formula, space group, system, functional, E_f [eV atom⁻¹]
Pt2S3Se, Cm, "sheet, 1 layer", rVV10, -0.32